Relaxed structures from a DFT study of Ru(acac)3 adsorbed on Ru(10-15) precovered with 5.9 CO per nm²

They can include metastable forms and reference structures, such as a clean host or a free molecule. Learned potentials proposed many of the starting structures, and made any amorphous part.

A slab (C25H21O16Ru101), relaxed in rev-vdW-DF2 with the first 50 atoms held:
163
Lattice="14.2115 0 0 -6.4626 11.9131 0 0 0 30" pbc="T T F"
Ru 7.378 0.919 6
Ru 6.086 3.301 6
Ru 4.793 5.684 6
Ru 3.501 8.067 6
Ru 2.208 10.449 6
Ru 0.273 0.148 6.134
Ru -1.02 2.53 6.134
Ru -2.312 4.913 6.134
Ru -3.605 7.296 6.134
Ru -4.897 9.678 6.134
Ru 4.793 1.058 6.803
Ru 3.501 3.441 6.803
Ru 2.208 5.824 6.803
Ru 0.916 8.206 6.803
Ru -0.377 10.589 6.803
Ru 11.899 0.287 6.937
Ru 10.607 2.67 6.937
Ru 9.314 5.053 6.937
Ru 8.022 7.435 6.937
Ru 6.729 9.818 6.937
Ru 2.208 1.198 7.607
Ru 0.916 3.581 7.607
Ru -0.377 5.963 7.607
Ru -1.669 8.346 7.607
Ru -2.962 10.729 7.607
Ru 9.314 0.427 7.741
Ru 8.022 2.81 7.741
Ru 6.729 5.192 7.741
Ru 5.437 7.575 7.741
Ru 4.144 9.957 7.741
Ru -0.377 1.338 8.411
Ru -1.669 3.72 8.411
Ru -2.962 6.103 8.411
Ru -4.254 8.485 8.411
Ru -5.547 10.868 8.411
Ru 6.729 0.567 8.544
Ru 5.437 2.949 8.544
Ru 4.144 5.332 8.544
Ru 2.852 7.714 8.544
Ru 1.559 10.097 8.544
Ru 11.25 1.477 9.214
Ru 9.957 3.86 9.214
Ru 8.665 6.242 9.214
Ru 7.372 8.625 9.214
Ru 6.08 11.008 9.214
Ru 4.144 0.706 9.348
Ru 2.852 3.089 9.348
Ru 1.559 5.471 9.348
Ru 0.267 7.854 9.348
Ru -1.026 10.237 9.348
Ru 8.671 1.615 10.021
Ru 7.367 3.998 10.021
Ru 6.082 6.389 9.992
Ru 4.791 8.76 10.009
Ru 3.504 11.163 10.024
Ru 1.556 0.847 10.121
Ru 0.277 3.235 10.115
Ru -1.014 5.609 10.122
Ru -2.319 8.002 10.109
Ru -3.617 10.39 10.096
Ru 6.072 1.762 10.812
Ru 4.782 4.131 10.767
Ru 3.477 6.527 10.782
Ru 2.209 8.909 10.818
Ru 0.923 11.28 10.776
Ru 13.192 0.954 10.92
Ru 11.867 3.381 10.919
Ru 10.564 5.739 10.919
Ru 9.315 8.131 10.912
Ru 8.009 10.534 10.918
Ru 3.524 1.888 11.588
Ru -1.686 11.395 11.637
Ru 9.276 3.498 11.702
Ru 2.191 4.299 11.658
Ru 7.996 5.879 11.709
Ru 0.902 6.673 11.693
Ru 6.723 8.277 11.692
Ru -0.387 9.045 11.652
Ru 5.427 10.629 11.702
Ru 10.568 1.129 11.766
Ru -1.709 6.757 12.335
Ru 0.906 1.996 12.356
Ru -0.46 4.335 12.365
Ru -2.98 9.195 12.384
Ru -4.277 11.537 12.412
Ru 7.95 1.234 12.496
Ru 6.687 3.657 12.474
Ru 4.125 8.442 12.459
Ru 2.842 10.796 12.498
Ru 5.477 6.033 12.553
Ru 12.555 2.148 13.018
Ru 11.176 4.495 13.133
Ru 9.984 6.965 13.205
Ru 8.673 9.368 13.156
Ru 0.206 10.946 13.243
Ru 7.308 11.686 13.214
C 2.583 1.415 13.353
Ru 5.45 1.446 13.384
Ru 4.226 3.779 13.385
Ru 2.932 6.212 13.414
Ru 1.659 8.625 13.445
C 1.487 4.895 13.543
C -0.28 7.318 13.504
C -2.952 8.292 14.198
O 0.604 4.476 14.309
C 6.071 6.512 14.266
O 3.25 1.819 14.362
O 8.524 1.486 14.578
Ru 10.612 1.795 14.65
O 0.092 7.577 14.636
H 4.467 8.993 14.597
O 4.158 11.642 14.556
H 8.404 4.11 14.836
C 9.378 6.512 14.927
C 8.805 9.548 15.019
C 5.217 11.007 14.957
O 12.605 2.04 15.059
O 10.892 3.832 15.121
C 2.116 9.485 15.061
C 7.579 2.179 15.177
C 4.475 4.278 15.179
C 2.849 6.677 15.24
O 0.232 11.199 15.185
C 13.441 0.981 15.252
O -2.549 8.514 15.29
H 6.109 9.094 15.299
C 5.12 9.555 15.297
C 6.494 11.565 15.284
C 5.834 0.281 15.377
C 6.287 1.65 15.449
O 6.376 6.754 15.361
H -2.456 11.058 15.526
H 0.908 2.281 15.598
C 7.912 3.551 15.648
H -2.349 6.162 15.569
H 7.123 10.885 15.853
H 1.214 0.563 15.995
C 0.466 1.366 16.012
H 5.648 2.316 16.026
H 7.034 4.098 16.003
H -0.971 5.147 15.997
O 9.118 6.311 16.041
O 2.31 9.864 16.135
C -1.881 11.788 16.112
O 8.929 9.638 16.175
C 11.385 4.195 16.284
O 4.584 4.439 16.325
C -1.997 5.428 16.299
H 4.657 9.438 16.291
H 3.944 0.731 16.358
O 2.792 6.855 16.387
H 8.638 3.494 16.477
O 10.388 1.36 16.647
H -1.565 11.28 17.038
H 0.183 1.568 17.061
H -1.956 5.884 17.295
C 11.195 3.464 17.46
C 10.689 2.16 17.605
H 11.527 3.957 18.373
C 10.493 1.58 18.979
H 11.082 0.655 19.074
H 9.437 1.297 19.104
H 10.777 2.281 19.77

A slab (C25H21O16Ru101), relaxed in rev-vdW-DF2 with the first 50 atoms held:
163
Lattice="14.2115 0 0 -6.4626 11.9131 0 0 0 30" pbc="T T F"
Ru 7.378 0.919 6
Ru 6.086 3.301 6
Ru 4.793 5.684 6
Ru 3.501 8.067 6
Ru 2.208 10.449 6
Ru 0.273 0.148 6.134
Ru -1.02 2.53 6.134
Ru -2.312 4.913 6.134
Ru -3.605 7.296 6.134
Ru -4.897 9.678 6.134
Ru 4.793 1.058 6.803
Ru 3.501 3.441 6.803
Ru 2.208 5.824 6.803
Ru 0.916 8.206 6.803
Ru -0.377 10.589 6.803
Ru 11.899 0.287 6.937
Ru 10.607 2.67 6.937
Ru 9.314 5.053 6.937
Ru 8.022 7.435 6.937
Ru 6.729 9.818 6.937
Ru 2.208 1.198 7.607
Ru 0.916 3.581 7.607
Ru -0.377 5.963 7.607
Ru -1.669 8.346 7.607
Ru -2.962 10.729 7.607
Ru 9.314 0.427 7.741
Ru 8.022 2.81 7.741
Ru 6.729 5.192 7.741
Ru 5.437 7.575 7.741
Ru 4.144 9.957 7.741
Ru -0.377 1.338 8.411
Ru -1.669 3.72 8.411
Ru -2.962 6.103 8.411
Ru -4.254 8.485 8.411
Ru -5.547 10.868 8.411
Ru 6.729 0.567 8.544
Ru 5.437 2.949 8.544
Ru 4.144 5.332 8.544
Ru 2.852 7.714 8.544
Ru 1.559 10.097 8.544
Ru 11.25 1.477 9.214
Ru 9.957 3.86 9.214
Ru 8.665 6.242 9.214
Ru 7.372 8.625 9.214
Ru 6.08 11.008 9.214
Ru 4.144 0.706 9.348
Ru 2.852 3.089 9.348
Ru 1.559 5.471 9.348
Ru 0.267 7.854 9.348
Ru -1.026 10.237 9.348
Ru 8.665 1.614 10.024
Ru 7.347 3.981 9.997
Ru 6.069 6.388 10.014
Ru 4.779 8.774 10.019
Ru 3.498 11.152 10.029
Ru 1.581 0.85 10.125
Ru 0.278 3.222 10.144
Ru -1.013 5.618 10.14
Ru -2.305 7.982 10.132
Ru -3.61 10.374 10.118
Ru 6.071 1.756 10.793
Ru 4.794 4.142 10.814
Ru 3.501 6.52 10.79
Ru 2.193 8.914 10.791
Ru 0.902 11.286 10.797
Ru 13.158 0.993 10.944
Ru 10.577 5.753 10.92
Ru 9.293 8.106 10.942
Ru 8.005 10.504 10.907
Ru 11.865 3.384 10.96
Ru 3.516 1.908 11.609
Ru 2.172 4.255 11.593
Ru -0.409 9.028 11.635
Ru -1.707 11.394 11.596
Ru 9.33 3.487 11.707
Ru 7.985 5.91 11.7
Ru 0.888 6.641 11.682
Ru 6.696 8.268 11.709
Ru 10.542 1.127 11.81
Ru 5.352 10.619 11.814
Ru 0.942 1.953 12.342
Ru -0.413 4.378 12.341
Ru -4.241 11.544 12.322
Ru -1.716 6.758 12.375
Ru -2.992 9.147 12.444
Ru 7.97 1.183 12.518
Ru 5.421 6.035 12.519
Ru 2.726 10.773 12.493
Ru 6.753 3.648 12.637
Ru 4.082 8.372 12.581
Ru 7.392 11.642 13.114
Ru 12.579 2.208 13.19
C 8.458 4.611 13.201
Ru 11.22 4.635 13.239
Ru 2.822 6.065 13.224
Ru 9.862 6.977 13.206
Ru 8.716 9.336 13.156
Ru 0.279 10.919 13.23
Ru 1.465 8.612 13.281
Ru 4.112 3.808 13.401
Ru 5.385 1.335 13.482
C 3.276 2.008 13.661
C 10.706 1.731 13.834
C 5.569 10.998 13.827
O 2.236 1.544 14.208
O 9.213 5.014 14.183
C -2.4 9.45 14.207
C 6.911 2.485 14.31
O 0.205 4.236 14.355
O -1.216 6.686 14.494
C 4.239 8.385 14.468
H 13.347 1.316 14.602
O 5.977 6.259 14.556
C 8.582 8.07 14.628
Ru 0.749 6.206 14.727
C -5.973 11.018 14.75
O 10.118 1.676 14.863
C -0.924 3.636 14.855
O 5.046 10.989 14.888
C -2.166 5.868 15.064
C 5.128 0.638 15.2
C -2.047 4.462 15.224
O 2.811 5.815 15.246
O 1.19 8.125 15.284
O -2.047 9.59 15.307
C -0.798 2.277 15.403
O 7.415 2.585 15.387
C 4.772 4.361 15.384
C 3.334 4.536 15.402
C 5.718 5.471 15.492
O 4.314 8.369 15.625
H 0.224 2.034 15.724
H -3.363 7.573 15.687
O 8.248 7.769 15.716
H 11.441 4.003 15.905
H 0.816 10.669 15.92
O -5.632 11.016 15.871
H 5.083 3.511 16.001
H 1.518 3.552 16.026
C -3.062 6.582 16.039
H 12.655 2.028 16.154
H 2.526 10.265 16.158
O 4.969 0.353 16.317
C 2.558 3.65 16.337
H 10.256 5.994 16.279
H 3.013 2.656 16.407
C 1.164 8.645 16.481
C 1.513 10.092 16.556
H 7.413 5.146 16.709
O 0.292 5.754 16.671
C 6.428 5.639 16.799
H -2.48 6.741 16.966
H 6.6 6.7 17.005
H 2.573 4.12 17.337
H 5.875 5.156 17.614
C 0.815 7.905 17.611
H 1.448 10.473 17.581
C 0.406 6.561 17.666
H 0.836 8.445 18.556
H -0.96 5.503 18.932
C 0.045 5.948 18.992
H 0.744 5.127 19.216
H 0.073 6.677 19.809
